Computed values

zirconium silicate (space group #216), at 1.5 GPa by DFT (PBEsol) -> calculated direct gap E_g,dir 5.037 eV
Ta3SbO10 (space group Pm), +0.75% uniaxial strain along [010] by HSE06@PBE -> calculated direct gap E_g,dir 3.021 eV
Ba2LaSbO6 (space group R-3) by hybrid DFT (HSE06) -> calculated direct gap E_g,dir 5.493 eV
Na₂TaNbO₆ (space group #146), -1% biaxial strain in the (0001) plane by HSE06@PBE -> calculated direct gap E_g,dir 6.300 eV